Relaxed structures from a DFT study of SiH2I adsorbed on Si-terminated tetragonal MoSi2(112) precovered with 4.0 N(CH3)2 per nm²

They can include metastable forms and reference structures, such as a clean host or a free molecule. Learned potentials proposed many of the starting structures, and made any amorphous part.

A slab (C10H32IMo24N5Si61), relaxed in rev-vdW-DF2 with the first 48 atoms held:
133
Lattice="12.8556 0 0 -3.222 9.6417 0 0 0 25" pbc="T T F"
Si 3.178 3.18 6
Si 9.606 3.18 6
Si -0.039 6.394 6
Si 6.389 6.394 6
Si 3.172 9.608 6
Si 9.6 9.608 6
Si 5.609 2.397 6.673
Si 12.036 2.397 6.673
Si 2.392 5.611 6.673
Si 8.82 5.611 6.673
Si -0.825 8.825 6.673
Si 5.603 8.825 6.673
Mo 1.581 1.583 7.321
Mo 8.009 1.583 7.321
Mo 4.793 4.797 7.321
Mo 11.22 4.797 7.321
Mo 1.576 8.011 7.321
Mo 8.004 8.011 7.321
Si 3.982 0.769 7.968
Si 10.41 0.769 7.968
Si 0.765 3.983 7.968
Si 7.193 3.983 7.968
Si 3.977 7.197 7.968
Si 10.404 7.197 7.968
Si 3.196 3.199 8.641
Si 9.624 3.199 8.641
Si -0.02 6.413 8.641
Si 6.407 6.413 8.641
Si 3.191 9.627 8.641
Si 9.619 9.627 8.641
Mo 5.597 2.385 9.289
Mo 12.024 2.385 9.289
Mo 2.38 5.599 9.289
Mo 8.808 5.599 9.289
Mo -0.836 8.813 9.289
Mo 5.591 8.813 9.289
Si 1.57 1.571 9.937
Si 7.997 1.571 9.937
Si 4.781 4.785 9.937
Si 11.209 4.785 9.937
Si 1.564 7.999 9.937
Si 7.992 7.999 9.937
Si 4 0.787 10.609
Si 10.428 0.787 10.609
Si 0.784 4.001 10.609
Si 7.212 4.001 10.609
Si 3.995 7.215 10.609
Si 10.423 7.215 10.609
Mo 3.193 3.2 11.24
Mo -0.019 6.412 11.246
Mo 3.185 9.628 11.237
Mo 9.628 3.203 11.269
Mo 6.407 6.413 11.254
Mo 9.622 9.628 11.252
Si 5.617 2.404 11.869
Si 12.041 2.402 11.881
Si 2.407 5.617 11.865
Si 8.826 5.612 11.882
Si -0.817 8.83 11.867
Si 5.613 8.825 11.868
Si 1.565 1.584 12.738
Si 11.21 4.807 12.748
Si 7.997 1.585 12.767
Si 4.773 4.789 12.765
Si 1.557 8 12.766
Si 7.995 8.012 12.76
Mo 4.005 0.805 13.134
Mo 10.437 0.786 13.128
Mo 0.798 4.02 13.132
Mo 7.208 4.006 13.134
Mo -2.417 7.234 13.134
Mo 4.005 7.237 13.136
Si 3.12 3.17 13.82
Si -0.073 6.368 13.83
Si 6.336 6.402 13.834
Si 3.106 9.627 13.798
Si 9.578 9.603 13.844
Si 9.578 3.181 13.864
Si -0.767 2.417 14.463
Si 5.515 2.616 14.502
Si 2.414 5.736 14.482
Si 8.684 5.845 14.491
Si -0.766 8.902 14.477
Si 5.473 9.09 14.489
N 5.483 2.696 16.24
N 2.471 5.625 16.215
N 8.706 5.844 16.241
N -0.631 8.666 16.196
N 5.336 9.287 16.215
H 1.35 9.36 16.246
H 10.423 0.58 16.304
H 7.311 3.727 16.29
H 4.416 6.428 16.328
H 0.57 4.741 16.416
H 10.485 4.711 16.358
H 7.087 7.186 16.447
H -2.49 7.695 16.394
H 3.404 8.482 16.422
H 3.618 1.752 16.514
Si -0.027 1.675 16.598
H 1.452 1.875 16.66
H 12.548 0.223 16.824
C 0.677 8.717 16.826
C 9.549 0.413 16.945
H 1.128 7.707 16.875
C -1.541 7.811 16.933
C 6.567 3.31 16.982
C 1.46 4.969 17.022
C 9.639 5.022 16.991
C 3.692 5.892 16.957
C 4.115 9.106 16.976
C 4.417 2.224 17.101
C 7.817 6.642 17.066
H -1.1 6.805 17.073
H 6.856 0.44 17.184
H 9.153 1.4 17.253
H 4.162 4.953 17.293
H 9.163 4.104 17.389
H 1.836 4.024 17.453
H 7.065 2.577 17.648
H 6.19 4.128 17.625
H 3.975 3.058 17.678
H 8.384 7.391 17.654
H 4.797 1.493 17.837
H 7.256 6.013 17.784
H 1.148 5.614 17.866
H 10.05 5.575 17.852
H 3.475 6.496 17.856
H -1.744 8.236 17.934
H 4.326 8.62 17.945
H 0.598 9.112 17.855
H 6.655 9.524 17.858
I -0.857 2.693 18.758

A slab (C10H32IMo24N5Si61), relaxed in rev-vdW-DF2 with the first 48 atoms held:
133
Lattice="12.8556 0 0 -3.222 9.6417 0 0 0 25" pbc="T T F"
Si 3.178 3.18 6
Si 9.606 3.18 6
Si -0.039 6.394 6
Si 6.389 6.394 6
Si 3.172 9.608 6
Si 9.6 9.608 6
Si 5.609 2.397 6.673
Si 12.036 2.397 6.673
Si 2.392 5.611 6.673
Si 8.82 5.611 6.673
Si -0.825 8.825 6.673
Si 5.603 8.825 6.673
Mo 1.581 1.583 7.321
Mo 8.009 1.583 7.321
Mo 4.793 4.797 7.321
Mo 11.22 4.797 7.321
Mo 1.576 8.011 7.321
Mo 8.004 8.011 7.321
Si 3.982 0.769 7.968
Si 10.41 0.769 7.968
Si 0.765 3.983 7.968
Si 7.193 3.983 7.968
Si 3.977 7.197 7.968
Si 10.404 7.197 7.968
Si 3.196 3.199 8.641
Si 9.624 3.199 8.641
Si -0.02 6.413 8.641
Si 6.407 6.413 8.641
Si 3.191 9.627 8.641
Si 9.619 9.627 8.641
Mo 5.597 2.385 9.289
Mo 12.024 2.385 9.289
Mo 2.38 5.599 9.289
Mo 8.808 5.599 9.289
Mo -0.836 8.813 9.289
Mo 5.591 8.813 9.289
Si 1.57 1.571 9.937
Si 7.997 1.571 9.937
Si 4.781 4.785 9.937
Si 11.209 4.785 9.937
Si 1.564 7.999 9.937
Si 7.992 7.999 9.937
Si 4 0.787 10.609
Si 10.428 0.787 10.609
Si 0.784 4.001 10.609
Si 7.212 4.001 10.609
Si 3.995 7.215 10.609
Si 10.423 7.215 10.609
Mo 3.196 3.199 11.243
Mo 9.627 3.197 11.248
Mo -0.021 6.409 11.249
Mo 9.622 9.625 11.245
Mo 6.409 6.414 11.254
Mo 3.195 9.632 11.268
Si 5.612 2.413 11.879
Si 12.034 2.412 11.884
Si 2.406 5.615 11.873
Si 8.827 5.616 11.866
Si -0.821 8.826 11.859
Si 5.6 8.833 11.878
Si 1.593 1.574 12.726
Si 8.021 1.579 12.74
Si 8 7.995 12.738
Si 4.79 4.782 12.772
Si 11.22 4.772 12.774
Si 1.565 8.001 12.77
Mo 3.997 0.796 13.117
Mo 10.445 0.787 13.121
Mo 0.812 4.015 13.143
Mo 7.24 4.016 13.134
Mo 3.995 7.217 13.142
Mo 10.429 7.217 13.134
Si 3.183 3.144 13.83
Si 9.618 3.11 13.845
Si 6.382 6.345 13.84
Si -0.048 6.359 13.825
Si 9.617 9.549 13.813
Si 3.168 9.574 13.864
Si 5.708 2.354 14.44
Si -0.495 2.241 14.483
Si 8.963 5.591 14.491
Si 2.466 5.652 14.512
Si 5.875 8.696 14.481
Si -0.672 8.756 14.462
H 8.267 1.145 16.144
H 2.301 1.288 16.2
N -0.6 2.189 16.232
N 8.936 5.564 16.227
N 2.447 5.663 16.249
N -0.679 8.834 16.209
N 5.867 8.844 16.221
H -1.21 4.207 16.312
H 3.848 7.224 16.34
H 7.789 3.81 16.377
H 10.153 7.269 16.4
H 12.73 0.144 16.502
Si 5.011 3.179 16.545
H 1.166 4.007 16.469
H 5.334 4.638 16.558
H -0.314 6.792 16.565
H 6.758 6.981 16.613
H 3.549 3.028 16.753
C 8.402 0.314 16.855
C 2.683 0.489 16.851
C 11.549 3.276 16.89
H 11.072 0.591 16.993
C 12.121 0.937 16.962
H 10.469 3.044 16.981
C 8.216 4.592 17.023
C 9.678 6.51 17.037
C 3.274 6.575 17.016
H 3.74 0.702 17.099
C 1.643 4.786 17.079
C -0.208 7.765 17.065
H 7.403 0.015 17.23
C 6.371 7.857 17.154
H 0.857 7.907 17.325
H 7.395 5.061 17.596
H 0.86 5.35 17.62
H 10.456 5.992 17.628
H 8.977 0.699 17.718
H 3.978 6.013 17.657
H 2.662 7.215 17.681
H 2.112 0.511 17.797
H 8.884 4.107 17.758
H 2.272 4.29 17.84
H 9.012 7.024 17.755
H 7.197 8.277 17.76
H -0.907 3.445 17.907
H 5.589 7.521 17.859
H 12.478 1.072 18
H -0.782 7.74 18.01
I 5.889 2.353 18.768

A slab (C10H32IMo24N5Si61), relaxed in rev-vdW-DF2 with the first 48 atoms held:
133
Lattice="12.8556 0 0 -3.222 9.6417 0 0 0 25" pbc="T T F"
Si 3.178 3.18 6
Si 9.606 3.18 6
Si -0.039 6.394 6
Si 6.389 6.394 6
Si 3.172 9.608 6
Si 9.6 9.608 6
Si 5.609 2.397 6.673
Si 12.036 2.397 6.673
Si 2.392 5.611 6.673
Si 8.82 5.611 6.673
Si -0.825 8.825 6.673
Si 5.603 8.825 6.673
Mo 1.581 1.583 7.321
Mo 8.009 1.583 7.321
Mo 4.793 4.797 7.321
Mo 11.22 4.797 7.321
Mo 1.576 8.011 7.321
Mo 8.004 8.011 7.321
Si 3.982 0.769 7.968
Si 10.41 0.769 7.968
Si 0.765 3.983 7.968
Si 7.193 3.983 7.968
Si 3.977 7.197 7.968
Si 10.404 7.197 7.968
Si 3.196 3.199 8.641
Si 9.624 3.199 8.641
Si -0.02 6.413 8.641
Si 6.407 6.413 8.641
Si 3.191 9.627 8.641
Si 9.619 9.627 8.641
Mo 5.597 2.385 9.289
Mo 12.024 2.385 9.289
Mo 2.38 5.599 9.289
Mo 8.808 5.599 9.289
Mo -0.836 8.813 9.289
Mo 5.591 8.813 9.289
Si 1.57 1.571 9.937
Si 7.997 1.571 9.937
Si 4.781 4.785 9.937
Si 11.209 4.785 9.937
Si 1.564 7.999 9.937
Si 7.992 7.999 9.937
Si 4 0.787 10.609
Si 10.428 0.787 10.609
Si 0.784 4.001 10.609
Si 7.212 4.001 10.609
Si 3.995 7.215 10.609
Si 10.423 7.215 10.609
Mo 3.2 3.197 11.25
Mo -0.023 6.409 11.246
Mo 6.405 6.409 11.246
Mo 9.625 3.202 11.251
Mo 3.195 9.629 11.255
Mo 9.623 9.63 11.258
Si 5.616 2.408 11.875
Si 12.039 2.41 11.877
Si 2.397 5.612 11.862
Si 8.829 5.619 11.871
Si -0.825 8.834 11.868
Si 5.614 8.83 11.857
Si 1.584 1.575 12.761
Si 8.01 1.581 12.753
Si 4.792 4.783 12.769
Si 11.216 4.778 12.788
Si 1.569 7.995 12.751
Si 7.993 8.004 12.758
Mo 4.011 0.785 13.124
Mo 10.433 0.792 13.117
Mo 0.809 4.016 13.139
Mo 7.231 4.022 13.145
Mo 4 7.218 13.124
Mo 10.434 7.227 13.142
Si 3.195 3.137 13.832
Si 9.609 3.137 13.844
Si -0.035 6.351 13.819
Si 6.378 6.369 13.833
Si 3.174 9.586 13.831
Si 9.603 9.572 13.852
Si 5.664 8.768 14.393
Si -0.63 2.304 14.494
Si 5.751 2.335 14.498
Si 2.511 5.627 14.484
Si 8.906 5.677 14.494
Si -0.604 8.728 14.481
N -0.698 2.429 16.24
H 11.221 4.32 16.157
N 2.548 5.604 16.219
N 8.778 5.71 16.22
N -0.492 8.751 16.223
H 2.92 1.209 16.272
N 5.738 2.29 16.253
H 7.382 4.143 16.295
H 3.983 7.138 16.317
H 4.441 3.942 16.387
H 1.167 4.03 16.402
H 7.98 8.914 16.365
H 6.93 0.562 16.459
H -0.517 6.661 16.528
H 10.079 7.343 16.451
Si 6.547 9.314 16.481
H 0.337 0.642 16.663
H 9.674 1.151 16.657
C 3.112 0.334 16.908
C 11.421 3.508 16.873
C 4.965 3.228 17.04
C 1.768 4.696 17.037
C 7.875 4.859 16.967
C 3.406 6.487 16.988
C 6.583 1.424 17.051
C 9.504 6.637 17.066
C -0.247 7.587 17.054
H 4.186 0.324 17.166
C -0.108 1.502 17.185
H 10.446 3.154 17.267
H 0.821 7.528 17.331
H 7.478 1.948 17.44
H 7.102 5.467 17.476
H 4.117 5.914 17.61
H 4.212 2.697 17.655
H 5.601 3.805 17.735
H -0.863 3.928 17.721
H 2.424 4.077 17.676
H 8.421 4.293 17.747
H 1.091 5.252 17.712
H 10.195 6.094 17.74
H 2.821 7.13 17.674
H 8.806 7.212 17.701
H 2.535 0.441 17.845
H 0.689 1.997 17.775
H 6.028 1.03 17.923
H 11.994 1.119 17.901
H -0.836 7.641 17.989
I 5.903 8.459 18.785

A slab (C10H32IMo24N5Si61), relaxed in rev-vdW-DF2 with the first 48 atoms held:
133
Lattice="12.8556 0 0 -3.222 9.6417 0 0 0 25" pbc="T T F"
Si 3.178 3.18 6
Si 9.606 3.18 6
Si -0.039 6.394 6
Si 6.389 6.394 6
Si 3.172 9.608 6
Si 9.6 9.608 6
Si 5.609 2.397 6.673
Si 12.036 2.397 6.673
Si 2.392 5.611 6.673
Si 8.82 5.611 6.673
Si -0.825 8.825 6.673
Si 5.603 8.825 6.673
Mo 1.581 1.583 7.321
Mo 8.009 1.583 7.321
Mo 4.793 4.797 7.321
Mo 11.22 4.797 7.321
Mo 1.576 8.011 7.321
Mo 8.004 8.011 7.321
Si 3.982 0.769 7.968
Si 10.41 0.769 7.968
Si 0.765 3.983 7.968
Si 7.193 3.983 7.968
Si 3.977 7.197 7.968
Si 10.404 7.197 7.968
Si 3.196 3.199 8.641
Si 9.624 3.199 8.641
Si -0.02 6.413 8.641
Si 6.407 6.413 8.641
Si 3.191 9.627 8.641
Si 9.619 9.627 8.641
Mo 5.597 2.385 9.289
Mo 12.024 2.385 9.289
Mo 2.38 5.599 9.289
Mo 8.808 5.599 9.289
Mo -0.836 8.813 9.289
Mo 5.591 8.813 9.289
Si 1.57 1.571 9.937
Si 7.997 1.571 9.937
Si 4.781 4.785 9.937
Si 11.209 4.785 9.937
Si 1.564 7.999 9.937
Si 7.992 7.999 9.937
Si 4 0.787 10.609
Si 10.428 0.787 10.609
Si 0.784 4.001 10.609
Si 7.212 4.001 10.609
Si 3.995 7.215 10.609
Si 10.423 7.215 10.609
Mo 9.623 3.2 11.244
Mo 6.405 6.412 11.242
Mo 3.2 3.197 11.25
Mo -0.023 6.414 11.254
Mo 3.194 9.629 11.257
Mo 9.621 9.63 11.261
Si 5.62 2.392 11.875
Si 12.034 2.415 11.87
Si 2.39 5.619 11.866
Si 8.83 5.621 11.869
Si -0.825 8.831 11.877
Si 5.62 8.819 11.879
Si 1.591 1.577 12.748
Si 7.999 1.593 12.723
Si 4.788 4.794 12.729
Si 1.572 8.001 12.747
Si 11.203 4.777 12.803
Si 7.987 8.013 12.781
Mo 4.016 0.792 13.138
Mo 10.43 0.809 13.128
Mo 0.81 4.015 13.133
Mo 7.225 4.025 13.132
Mo 3.995 7.207 13.122
Mo 10.417 7.218 13.137
Si 9.573 3.146 13.838
Si 3.18 3.16 13.826
Si -0.047 6.371 13.827
Si 6.343 6.39 13.827
Si 9.604 9.585 13.847
Si 3.139 9.575 13.851
Si 5.543 8.95 14.439
Si -0.658 2.384 14.463
Si 5.596 2.584 14.472
Si 2.523 5.592 14.508
Si 8.837 5.685 14.506
Si -0.693 8.776 14.501
H 7.811 2.231 16.15
N 5.696 2.322 16.198
N -0.839 2.515 16.199
H -0.629 4.62 16.17
N 2.537 5.53 16.245
N 8.815 5.729 16.244
H 10.356 7.153 16.332
N -0.728 8.807 16.254
H 1.359 0.949 16.351
H 1.6 3.644 16.436
H 3.471 7.407 16.433
H 3.629 2.063 16.496
H 7.169 4.437 16.503
H 0.485 7.099 16.494
Si 6.255 8.08 16.516
H 7.736 8.218 16.512
H 11.581 0.49 16.561
H 5.919 6.632 16.621
H 7.003 0.74 16.719
C 6.962 1.849 16.737
C -1.147 3.832 16.736
H 10.621 4.027 16.672
H 4.622 0.642 16.91
C 11.323 1.483 16.947
H 10.22 1.602 16.887
C 4.584 1.749 16.933
C 1.718 0.138 17.001
C 9.731 6.553 17.007
C 2.07 4.42 17.057
C 7.966 4.911 17.09
C 3.169 6.553 17.058
C -0.006 7.877 17.098
H -2.386 9.308 17.477
H 2.913 3.972 17.614
H 8.555 4.124 17.6
H 10.386 5.933 17.646
H 4.061 6.155 17.575
H 9.175 7.236 17.677
H 0.776 8.396 17.686
H 2.323 0.591 17.808
H 7.083 2.163 17.788
H -0.846 3.894 17.797
H 1.33 4.767 17.802
H 2.477 6.922 17.836
H -0.683 7.381 17.821
H 7.497 5.533 17.874
H 11.605 1.526 18.014
H 4.617 2.076 17.988
I 5.628 8.924 18.816

A slab (C10H30Mo24N5Si60), relaxed in rev-vdW-DF2 with the first 48 atoms held:
129
Lattice="12.8556 0 0 -3.222 9.6417 0 0 0 25" pbc="T T F"
Si 3.178 3.18 6
Si 9.606 3.18 6
Si -0.039 6.394 6
Si 6.389 6.394 6
Si 3.172 9.608 6
Si 9.6 9.608 6
Si 5.609 2.397 6.673
Si 12.036 2.397 6.673
Si 2.392 5.611 6.673
Si 8.82 5.611 6.673
Si -0.825 8.825 6.673
Si 5.603 8.825 6.673
Mo 1.581 1.583 7.321
Mo 8.009 1.583 7.321
Mo 4.793 4.797 7.321
Mo 11.22 4.797 7.321
Mo 1.576 8.011 7.321
Mo 8.004 8.011 7.321
Si 3.982 0.769 7.968
Si 10.41 0.769 7.968
Si 0.765 3.983 7.968
Si 7.193 3.983 7.968
Si 3.977 7.197 7.968
Si 10.404 7.197 7.968
Si 3.196 3.199 8.641
Si 9.624 3.199 8.641
Si -0.02 6.413 8.641
Si 6.407 6.413 8.641
Si 3.191 9.627 8.641
Si 9.619 9.627 8.641
Mo 5.597 2.385 9.289
Mo 12.024 2.385 9.289
Mo 2.38 5.599 9.289
Mo 8.808 5.599 9.289
Mo -0.836 8.813 9.289
Mo 5.591 8.813 9.289
Si 1.57 1.571 9.937
Si 7.997 1.571 9.937
Si 4.781 4.785 9.937
Si 11.209 4.785 9.937
Si 1.564 7.999 9.937
Si 7.992 7.999 9.937
Si 4 0.787 10.609
Si 10.428 0.787 10.609
Si 0.784 4.001 10.609
Si 7.212 4.001 10.609
Si 3.995 7.215 10.609
Si 10.423 7.215 10.609
Mo 3.187 3.2 11.244
Mo 3.189 9.625 11.244
Mo 9.619 9.631 11.249
Mo 9.623 3.199 11.256
Mo -0.017 6.406 11.26
Mo 6.407 6.417 11.26
Si 12.045 2.405 11.841
Si 5.619 2.406 11.863
Si 2.404 5.614 11.869
Si 8.826 5.611 11.874
Si -0.81 8.822 11.874
Si 5.608 8.828 11.866
Si 1.586 1.59 12.71
Si 11.203 4.816 12.749
Si 7.992 8.015 12.749
Si 7.992 1.576 12.766
Si 4.767 4.786 12.781
Si 1.562 8.012 12.764
Mo 4.014 0.806 13.128
Mo 10.443 0.802 13.147
Mo 7.206 4.007 13.13
Mo 4.005 7.233 13.146
Mo 10.427 7.227 13.124
Mo 0.802 4.015 13.159
Si 3.148 3.173 13.831
Si 6.336 6.396 13.843
Si 3.116 9.616 13.823
Si 9.579 9.609 13.817
Si 9.53 3.225 13.851
Si -0.079 6.426 13.853
Si 11.96 2.546 14.277
Si 5.583 2.538 14.486
Si 2.367 5.771 14.491
Si 8.675 5.89 14.484
Si 5.513 9.042 14.487
Si -0.934 9.092 14.482
H 10.769 5.103 16.138
N 5.605 2.487 16.223
N 2.428 5.552 16.224
N 8.819 5.893 16.23
N -0.931 9.03 16.235
N 5.511 9.165 16.227
H 10.638 0.414 16.289
H 7.336 3.672 16.341
H 4.452 6.129 16.312
H 1.064 8.348 16.296
H 3.847 1.333 16.411
H 0.467 4.808 16.436
H 3.595 8.326 16.496
H 0.338 0.114 16.556
H 6.953 6.797 16.604
C 1.441 4.761 16.941
C 9.964 5.273 16.871
C 3.724 5.54 16.889
C 0.136 8.289 16.886
C 9.78 0.226 16.951
C 4.638 1.773 17.035
C 6.659 3.108 16.999
H 1.734 3.691 17.001
H 4.118 4.51 16.973
H -0.118 7.215 17.003
C -2.151 9.08 17.023
H -2.625 8.086 17.135
C 4.381 8.833 17.074
C 7.821 6.399 17.151
H 9.422 1.202 17.337
H 9.699 4.294 17.325
H 7.169 0.104 17.525
H 7.255 2.351 17.549
H 5.122 0.96 17.608
H 10.368 5.917 17.675
H 4.163 2.455 17.769
H 6.234 3.8 17.751
H 7.468 5.615 17.847
H 8.235 7.223 17.765
H 6.902 9.269 17.815
H 3.644 5.966 17.906
H 4.689 8.168 17.903
H 0.337 8.702 17.892
H 1.325 5.142 17.972
H -1.928 9.474 18.032
